Computed values

| Compound | Case | Functional | Remark | Result |
|---|---|---|---|---|
| amorphous InGaZnO4 (cooled at 3 K/ps) | Ga atom (neighbours O at 1.81, 1.82 and 1.92 Å; H at 1.66 Å; nearest metal Zn at 3.05 Å; 1.66 Å from the defect) at an O vacancy holding two H (charge 0; as two H on metals; the missing O was bonded to 2 In and 1 Ga; nearest metals Ga at 1.9 Å, In at 2.0 Å, In at 2.5 Å, Zn at 3.1 Å and Ga at 3.4 Å) | HSE06 on r2SCAN geometries | such values missed their lab check; a learned potential made the glass | ⁷¹Ga QCC (C_Q) -18.4 MHz; EFG asymmetry parameter η 0.48 |
| In-Ga-O in the amorphous phase (In:Ga at. ratio 3:1) | Ga atom (bonded to 4 O at 1.83 to 1.91 Å) (the lower in coupling of 2 such), melt-quench model no. 3, without defects | LAK on r2SCAN geometries | such values missed their lab check; a learned potential made the glass; the sign means little, as η is near 1 | ⁷¹Ga QCC (C_Q) -9.0 MHz |
| amorphous In-Ga-Zn oxide (In:Ga:Zn = 1:3:6) | Ga atom (bonded to 5 O; 3.13 Å from the defect) at interstitial H (charge +1; as a hydroxyl; nearest metals Zn at 2.5 Å, Zn at 2.5 Å, Zn at 2.5 Å, In at 2.6 Å and Zn at 3.1 Å) | r2SCAN | such values missed their lab check; a learned potential made the glass | ⁷¹Ga QCC (C_Q) -19.7 MHz; EFG asymmetry parameter η 0.65 |
| amorphous mixed oxide of indium, gallium and zinc in the atomic proportions 2:1:2 | Ga atom (bonded to 4 O; to 5 O without the defect; 2.49 Å from the defect) at an O vacancy (charge 0; the missing O was bonded to 2 In, 1 Ga and 1 Zn; nearest metals Zn at 1.5 Å, In at 1.9 Å, Ga at 2.5 Å, In at 2.6 Å and Zn at 3.1 Å) | r2SCAN | such values missed their lab check; a learned potential made the glass | ⁷¹Ga QCC (C_Q) -25.4 MHz; EFG asymmetry parameter η 0.71 |
| amorphous mixed oxide of indium, gallium and zinc in the atomic proportions 2:2:1 | Ga atom (bonded to 5 O; 2.38 Å from the defect) at interstitial H (charge -1; as a hydroxyl; nearest metals Ga at 2.4 Å, Zn at 2.6 Å, Zn at 2.6 Å, In at 2.8 Å and Ga at 2.9 Å) | LAK on r2SCAN geometries | such values missed their lab check; a learned potential made the glass; it may ionize in a larger cell; metals trap two of the electrons, and in HSE06 such forms are almost never as stable as charge +1 | ⁷¹Ga QCC (C_Q) 17.2 MHz |
| amorphous mixed oxide of indium, gallium and zinc in the atomic proportions 4:2:3 | Ga atom (bonded to 5 O; 3.56 Å from the defect) at an O vacancy holding one H (charge +1; as H on metal; the missing O was bonded to 2 In and 2 Zn; nearest metals In at 2.0 Å, Zn at 2.2 Å, In at 2.3 Å, Zn at 2.6 Å and In at 3.4 Å) | r2SCAN | such values missed their lab check; a learned potential made the glass | ⁷¹Ga QCC (C_Q) 14.1 MHz; EFG asymmetry parameter η 0.23 |
| Ga-Zn-O in the amorphous phase (Ga:Zn at. ratio 1:1) | Ga atom (bonded to 4 O at 1.83 to 1.88 Å), melt-quench model no. 2, without defects | HSE06 on r2SCAN geometries | such values missed their lab check; a learned potential made the glass | ⁷¹Ga QCC (C_Q) 14.3 MHz |
| In-Ga-O in the amorphous phase (In:Ga at. ratio 2:1) | Ga atom (bonded to 4 O; 1.77 Å from the defect) at an O vacancy (charge +2; the missing O was bonded to 2 In and 1 Ga; nearest metals Ga at 1.8 Å, In at 2.5 Å, In at 2.6 Å, In at 2.9 Å and In at 3.4 Å) | r2SCAN | such values missed their lab check; a learned potential made the glass; includes a lasting rearrangement of the glass | ⁷¹Ga QCC (C_Q) 22.8 MHz; EFG asymmetry parameter η 0.70 |
| amorphous Ga2O3 | Ga atom (bonded to 4 O at 1.82 to 1.85 Å), defect-free, quenched sample 3 | r2SCAN | such values missed their lab check; a learned potential made the glass; the sign means little, as η is near 1 | ⁷¹Ga QCC (C_Q) 2.8 MHz; EFG asymmetry parameter η 0.98 |
| amorphous In-Ga oxide (In:Ga = 1:1) | Ga atom (bonded to 6 O; 3.25 Å from the defect) at an O vacancy holding two H (charge 0; as two H on metals; the missing O was bonded to 1 In and 2 Ga; nearest metals Ga at 1.8 Å, In at 2.1 Å, Ga at 2.9 Å, Ga at 3.0 Å and Ga at 3.3 Å) | r2SCAN | such values missed their lab check; a learned potential made the glass; includes a lasting rearrangement of the glass | ⁷¹Ga QCC (C_Q) -12.0 MHz; EFG asymmetry parameter η 0.07 |
| amorphous mixed oxide of indium, gallium and zinc in the atomic proportions 1:3:2 | Ga atom (with a share of the trapped electrons; neighbours O at 1.91, 1.92 and 1.95 Å; nearest metal Zn at 2.37 Å; 2.94 Å from the defect) at interstitial H (charge -1; as a hydroxyl; nearest metals Ga at 2.3 Å, Zn at 2.5 Å, Ga at 2.8 Å, Zn at 2.8 Å and Ga at 2.9 Å) | LAK on r2SCAN geometries | such values missed their lab check; a learned potential made the glass; metals trap two of the electrons, and in HSE06 such forms are almost never as stable as charge +1 | ⁷¹Ga QCC (C_Q) -27.8 MHz; EFG asymmetry parameter η 0.02 |
| amorphous Ga-Zn oxide (Ga:Zn = 2:1) | Ga atom (bonded to 4 O; 3.33 Å from the defect) at an O vacancy (charge 0; the missing O was bonded to 3 Ga; nearest metals Ga at 1.4 Å, Ga at 1.6 Å, Ga at 2.3 Å, Zn at 3.2 Å and Ga at 3.3 Å) | r2SCAN | such values missed their lab check; a learned potential made the glass | ⁷¹Ga QCC (C_Q) -14.7 MHz; EFG asymmetry parameter η 0.41 |
| amorphous mixed oxide of indium, gallium and zinc in the atomic proportions 1:2:1 | Ga atom (bonded to 5 O; 2.93 Å from the defect) at interstitial H (charge -1; as a hydroxyl; nearest metals Ga at 2.5 Å, Ga at 2.6 Å, Ga at 2.6 Å, Ga at 2.6 Å and In at 2.6 Å) | HSE06 on r2SCAN geometries | such values missed their lab check; a learned potential made the glass; metals trap two of the electrons, and in HSE06 such forms are almost never as stable as charge +1 | ⁷¹Ga QCC (C_Q) -10.7 MHz |
| amorphous mixed oxide of indium, gallium and zinc in the atomic proportions 2:1:1 | Ga atom (bonded to 5 O at 1.85 to 2.02 Å), melt-quench model no. 2, without defects | HSE06 on r2SCAN geometries | such values missed their lab check; a learned potential made the glass | ⁷¹Ga QCC (C_Q) 7.8 MHz |
| amorphous In-Ga-Zn oxide (In:Ga:Zn = 3:1:2) | Ga atom (bonded to 4 O; 3.35 Å from the defect) at an O vacancy holding one H (charge -1; as H on metal; the missing O was bonded to 1 In, 1 Ga and 2 Zn; nearest metals Zn at 1.9 Å, Ga at 1.9 Å, Zn at 2.4 Å, In at 3.2 Å and Ga at 3.4 Å) | HSE06 on r2SCAN geometries | such values missed their lab check; a learned potential made the glass; it may ionize in a larger cell; metals trap two of the electrons, and in HSE06 such forms are almost never as stable as charge +1 | ⁷¹Ga QCC (C_Q) -15.2 MHz |
| amorphous In-Ga oxide (In:Ga = 1:5) | Ga atom (bonded to 5 O; 3.41 Å from the defect) at an O vacancy holding one H (charge -1; as H on metal; the missing O was bonded to 3 Ga; nearest metals Ga at 1.6 Å, In at 1.8 Å, Ga at 2.1 Å, Ga at 3.1 Å and Ga at 3.4 Å) | LAK on r2SCAN geometries | such values missed their lab check; a learned potential made the glass; metals trap two of the electrons, and in HSE06 such forms are almost never as stable as charge +1 | ⁷¹Ga QCC (C_Q) 12.5 MHz |